Task: estimate the DFT-PBEsol result for ilmenite-type ZnTiO3 [R-3].
Answer: arithmetic mean of the Voigt and Reuss shear moduli 58.69 GPa, aggregate Young's modulus Y (VRH) 159.7 GPa, elastic constant C11 337.4 GPa, elastic constant C12 174.9 GPa, elastic constant C13 116.3 GPa and elastic constant C33 260.0 GPa

Q: What does hybrid DFT (HSE06) give for beta-TeO3(10-10) (slab thickness = 5.7 Å)?
A: The electron affinity χ is 7.3 eV.

Q: What does DFT (r2SCAN) give for a neutral V_Ag center (site 2 of 4) in Ag5Cu3 [P-4m2] (supercell of 32 atoms, under copper-rich conditions)?
A: The defect formation enthalpy ΔHf is 0.9 eV.

Task: estimate the AM05+SOC result for Re substituting for Co in PtCoO2 [R-3m] (1 in 7) (remark: doubtful).
Answer: N(E) within ~0.4 eV of EF 0.462 states/eV per atom and total spin magnetic moment of the cell 2.24 μ_B

Q: What does DFT-PBEsol give for Ti3TaCoAl5 [P4mm]?
A: The N(E) within ~0.4 eV of EF is 0.717 states/eV per atom.

Task: estimate the DFT-PBEsol result for a neutral In interstitial in CuIn4MnSe8 [R3m] (28-atom cell, from the pure elements).
Answer: defect formation enthalpy ΔHf 0.0 eV

Q: What does HISS+SOC give for Pb2CdSeTe2(010) [Imm2] (slab thickness = 12.4 Å)?
A: The calculated minimum direct energy gap is 0.637 eV.

Q: What does DFT (r2SCAN) give for a neutral V_La center in CaLa2CoBi [P4/mmm] (30-site supercell)?
A: The N(E) within ~0.4 eV of EF is 0.546 states/eV per atom.